Simulation summary

PBE gives ordered LiIn0.5Al0.5 (space group F-43m) a crystallographic density Dx of 3.59 g/cm^3, a decomposition energy (negative if stable) of 21 meV/atom, a cohesive energy (E_coh) of 2.46 eV per atom and a density of states at the Fermi energy of 0.19 per eV per atom.
r2SCAN predicts that YGaGe (space group I41md) has a crystallographic density Dx of 6.22 g/cm^3, a decomposition energy (negative if stable) of 31 meV/atom, a cohesive energy (E_coh) of 4.32 eV per atom and a density of states at the Fermi energy of 0.25 per eV per atom.
rev-vdW-DF2 gives CaHI (calcium hydride iodide) (space group P4/nmm) a crystallographic density Dx of 4.00 g/cm^3 and a decomposition energy (negative if stable) of -32 meV/atom. In the lab, it shows a density of 3.76 g/cm³ (PbFCl type).
r2SCAN+rVV10 gives K2P2S6 (space group Immm) a crystallographic density Dx of 2.19 g/cm^3, a decomposition energy (negative if stable) of -46 meV/atom and a cohesive energy (E_coh) of 3.54 eV per atom.